| formula | symmetry | method | result |
|---|---|---|---|
| RbLaHgTe3 | Cmcm | r²SCAN+rVV10 | electron effective mass 0.26 m_e |
| Ge2N3H | Cmc21 | r2SCAN meta-GGA | electrons per atom (filled shells, Ge 4s) 0.8; band centre from the valence band top (filled shells, Ge 4s) -9.97 eV; electrons per atom (filled shells, Ge 4p) 1.2; band centre from the valence band top (filled shells, Ge 4p) -4.25 eV; electrons per atom (filled shells, N 2p) 4.4; band centre from the valence band top (filled shells, N 2p) -3.00 eV |
| Pt8Cu3B2 | C2/m | r2SCAN meta-GGA | states at the Fermi level 0.41 per eV per atom |
| La2MoMnSi2C | Cm | r2SCAN meta-GGA | states at the Fermi level 0.52 per eV per atom |
| Na3UGe2Se6 | C2/m | r²SCAN+rVV10 | mean Bader basin volume (Na) 9.6 Å³; mean Bader basin volume (U) 19.8 Å³; mean Bader basin volume (Ge) 18.1 Å³; mean Bader basin volume (Se) 34.5 Å³ |
| Pd7GaAs2Te2 | I4/mmm | r2SCAN meta-GGA | electrons per atom (filled shells, Pd 4d) 9.2; band centre from the Fermi level (filled shells, Pd 4d) -3.29 eV; electrons per atom (filled shells, Ga 4s) 1.3; band centre from the Fermi level (filled shells, Ga 4s) -6.47 eV; electrons per atom (filled shells, Ga 4p) 2.0; band centre from the Fermi level (filled shells, Ga 4p) -3.87 eV |
| beta-Cu2P2O7 | C2/m | r2SCAN meta-GGA | mean Bader charge (Cu) 1.32 e; mean Bader charge (P) 3.90 e; mean Bader charge (O) -1.49 e |
| Sc4Ta2Ga3N3 | C2/c | r2SCAN meta-GGA | mean Bader basin volume (Sc) 10.3 Å³; mean Bader basin volume (Ta) 15.3 Å³; mean Bader basin volume (Ga) 23.4 Å³; mean Bader basin volume (N) 12.4 Å³ |
| AsSe2 | C2/m | r²SCAN+rVV10 shifted to the HSE06 gap | theoretical onset above band gap 0.47 eV; onset of direct absorption at 10 per μm 1.83 eV; direct absorption at 589 nm 15 per μm; efficiency of an ideal solar cell 0.5 μm thick by direct absorption 19.2 % |
| Y2Sc3Pt2 | C2/m | r2SCAN meta-GGA | states at the Fermi level 1.00 per eV per atom |
| ordered Ba0.5Sr0.5Ir | Amm2 | r2SCAN meta-GGA | mean Bader charge (Ba) 1.17 e; mean Bader charge (Sr) 1.34 e; mean Bader charge (Ir) -1.25 e |
| Na3MnCr2Se6 | C2/m | HSE06 hybrid DFT | theoretical least direct gap 0.31 eV |
| CaNi2Si | P63/mmc | r2SCAN meta-GGA | plasma frequency 5.50 eV; rms Fermi velocity 6.00 ×10⁵ m/s; resistivity times mean free path 10.2 ×10⁻¹⁶ Ω m²; lowest plasma frequency 2.60 eV; highest plasma frequency 6.49 eV; resistivity times mean free path along best axis 7.50 ×10⁻¹⁶ Ω m² |
| NiPt | C2/m | r2SCAN meta-GGA | mean Bader charge (Ni) 0.37 e; mean Bader charge (Pt) -0.37 e |
| Na2UPuBr8 | P2/m | HSE06 hybrid DFT | theoretical band gap 1.7 eV |
| CsAuSe | Cmcm | r²SCAN+rVV10 shifted to the HSE06 gap | refractive index at long wavelengths 2.20; electronic permittivity 4.83; refractive index at 589 nm 2.32; birefringence at long wavelengths 0.371; birefringence at 589 nm 0.457; Abbe number 12 |